A neutral N interstitial in KCr4O8 (I4/m) (26-atom cell, from the pure elements) was studied in r2SCAN+rVV10 (remark: doubtful: it includes the strain energy of another functional's geometry), where its defect formation energy equals 3.84 eV.

Within DFT-LDA, neutral V_P (site 2 of 3) in Ga3Al3P5As (No. 3) (24-atom simulation cell, with respect to the elemental phases) (remark: doubtful: it includes the strain energy of another functional's geometry) is found to have a defect formation energy of 3.80 eV.

A neutral Ru vacancy in LiSr3Ru2O9 (P-3) (45-atom cell, from the pure elements) was studied in r²SCAN, where its defect formation energy equals 8.22 eV.

A neutral Si interstitial in ZrNi5Si (P4/mmm) (28-atom cell, from the pure elements) was studied in MACE-MPA-0 (machine-learned potential), where its defect formation energy equals -1.34 eV.

A neutral Cd vacancy (site 1 of 3) in CsLiCd3O4 (Cm) (27-atom cell, from the pure elements) was studied in DFT-LDA (remark: doubtful: it includes the strain energy of another functional's geometry), where its defect formation energy equals 5.20 eV.

A neutral Zr-on-Pt antisite (5-fold site) in ZrPt2Si2 (P4/nmm) (40-atom cell, from the pure elements) was studied in MACE-MPA-0 (machine-learned potential) (remark: doubtful), where its defect formation energy equals 2.49 eV.

Within HSE, neutral Ti_Zr in HfZr2TiO8 (No. 12) (36-atom simulation cell, with respect to the elemental phases) is found to have a defect formation energy of 1.10 eV.

A neutral Au vacancy in LaAuOS (Cmme) (32-atom cell, from the pure elements) was studied in GGA-PBEsol, where its defect formation energy equals 0.68 eV.

Within r2SCAN+SOC, neutral V_Ag (site 1 of 3) in Ag5Al3 (No. 12) (24-site supercell, μ_Ag at the Ag-rich limit) (remark: doubtful: it includes the strain energy of another functional's geometry) is found to have a defect formation energy of 0.63 eV.

Within TM, neutral O_i in Ag14GaGe (No. 38) (32-atom simulation cell, with respect to the elemental phases) (remark: doubtful: it includes the strain energy of another functional's geometry) is found to have a defect formation energy of -1.10 eV.

Within r²SCAN, neutral V_Ge in Rh2ZnGe (No. 225) (32-atom simulation cell, with respect to the elemental phases) (remark: doubtful) is found to have a defect formation energy of 0.72 eV.

Within GGA-PBEsol, neutral O_i in Fe8Al (No. 139) (27-site supercell, μ_Al at the Al-rich limit) is found to have a defect formation energy of -0.57 eV.

Within r²SCAN, neutral C_i in VIrRh2 (No. 123) (32-atom simulation cell, with respect to the elemental phases) is found to have a defect formation energy of 1.24 eV.

Within r²SCAN, neutral C_N (site 2 of 5) in Nb6WC2N5 (No. 1) (28-atom simulation cell, with respect to the elemental phases) is found to have a defect formation energy of 1.83 eV.

A neutral Ge vacancy (next to 3 Si and 1 Sn) in Si7Ge3Sn4 (P1) (28-atom cell, from the pure elements) was studied in WC (remark: doubtful: it includes the strain energy of another functional's geometry), where its defect formation energy equals 0.72 eV.

Neutral V_Sb (site 1 of 4) in Al3PSb2 (No. 6) (48-atom simulation cell, with respect to the elemental phases) was studied in r²SCAN (remark: doubtful), where its defect formation energy equals 3.29 eV.

Within r²SCAN, neutral V_Sc (site 1 of 4) in Sc7Ga3N2 (No. 65) (24-atom simulation cell, with respect to the elemental phases) is found to have a defect formation energy of 2.58 eV.

Within r²SCAN, a neutral Mo vacancy (site 2 of 2) in Ta3Mo2 (P4/mmm) (40-atom cell, Ta-rich) is found to have a defect formation energy of 2.94 eV.

Within GGA-PBEsol, neutral V_W in Nb2WCo9 (No. 123) (48-atom simulation cell, with respect to the elemental phases) is found to have a defect formation energy of 3.60 eV.

Neutral V_Si (site 8 of 8) in SiGe (No. 160) (48-site supercell, μ_Si at the Si-rich limit) was studied in PET-MAD-S 1.6 (machine-learned potential), where its defect formation energy equals 2.80 eV.

Within HSE, neutral V_Ru (7-fold site) in La8Ru3Pt2 (No. 2) (26-atom simulation cell, with respect to the elemental phases) (remark: doubtful: it includes the strain energy of another functional's geometry) is found to have a defect formation energy of 0.79 eV.

Within GGA-PBEsol, neutral H_i in MgCd2Se2Te (No. 156) (24-atom simulation cell, with respect to the elemental phases) is found to have a defect formation energy of 1.76 eV.

Within r2SCAN+D3(BJ)-ATM, neutral V_P in Mo2AsP (No. 187) (36-atom simulation cell, with respect to the elemental phases) is found to have a defect formation energy of 3.91 eV.

Neutral v_Si in V2MoSi (No. 131) (32-atom simulation cell, with respect to the elemental phases) was studied in HSE (remark: doubtful: it includes the strain energy of another functional's geometry), where its defect formation energy equals 5.87 eV.

A neutral C vacancy (next to 1 Mo, 3 Ta and 2 V) in Ta4VMoC4 (P-1) (30-atom cell, from the pure elements) was studied in r2SCAN+SOC (remark: doubtful: it includes the strain energy of another functional's geometry), where its defect formation energy equals 0.60 eV.

Within GGA-PBEsol, neutral C_i in TiNbZn2 (No. 123) (32-atom simulation cell, with respect to the elemental phases) is found to have a defect formation energy of -0.11 eV.

Within HSE, neutral V_N (next to 4 Ta) in MgTa2N4 (No. 63) (42-atom simulation cell, with respect to the elemental phases) (remark: doubtful: it includes the strain energy of another functional's geometry) is found to have a defect formation energy of 2.41 eV.

Neutral v_V in Ti5VAu2 (No. 115) (32-atom simulation cell, with respect to the elemental phases) was studied in GGA-PBEsol, where its defect formation energy equals 2.42 eV.

Neutral V_O (3-fold site) in LiAlSi2O6 (No. 21) (40-atom simulation cell, with respect to the elemental phases) was studied in optB88-vdW (remark: doubtful: it includes the strain energy of another functional's geometry), where its defect formation energy equals 5.93 eV.

Within r2SCAN+D3(BJ), neutral V_Br in Li2HfBr6 (No. 162) (27-atom simulation cell, with respect to the elemental phases) (remark: doubtful: it includes the strain energy of another functional's geometry) is found to have a defect formation energy of 4.22 eV.

Within GGA-PBEsol, neutral V_Sb in Nb5GaSb2 (No. 15) (32-atom simulation cell, with respect to the elemental phases) is found to have a defect formation energy of 3.67 eV.

A neutral N-on-C antisite in Nb4MoCN4 (P3m1) (40-atom cell, from the pure elements) was studied in r²SCAN, where its defect formation energy equals -1.09 eV.